Within r2SCAN, an In atom (bonded to 5 O; to 6 O without the defect; 3.55 Å from the defect) at an O vacancy (charge +2; the missing O was bonded to 3 In and 1 Zn; nearest metals In at 2.2 Å, In at 2.3 Å, Zn at 2.7 Å, In at 2.7 Å and In at 3.4 Å) in a-InZnO (In:Zn = 5:1) (remark: such values missed their lab check, which had only other elements; a learned potential made the glass; the sign means little, as η is near 1) is found to have a ¹¹⁵In quadrupolar coupling constant C_Q of -276 MHz and an asymmetry parameter of the nuclear quadrupole interaction of 0.99.
Within HSE06 on r²SCAN geometries, an In atom (bonded to 5 O at 2.07 to 2.32 Å) in amorphous In-Ga oxide (In:Ga = 2:1) (defect-free, quenched sample 5) (remark: such values missed their lab check, which had only other elements; a learned potential made the glass) is found to have a ¹¹⁵In quadrupolar coupling constant C_Q of 150 MHz.
Within LAK on r²SCAN geometries, an In atom (bonded to 5 O and 1 H; to 6 O without the defect; 2.30 Å from the defect) at an O vacancy holding one H (charge -1; as H on metal; the missing O was bonded to 2 In and 2 Ga; nearest metals Ga at 1.8 Å, In at 2.3 Å, In at 2.6 Å, Ga at 3.4 Å and Ga at 3.5 Å) in amorphous In-Ga oxide (In:Ga = 3:1) (remark: such values missed their lab check, which had only other elements; a learned potential made the glass; the structure isn't a minimum in HSE06; it may ionize in a larger cell; metals trap two of the electrons, and in HSE06 such forms are almost never as stable as charge +1; includes a lasting rearrangement of the glass) is found to have a ¹¹⁵In quadrupolar coupling constant C_Q of -218 MHz.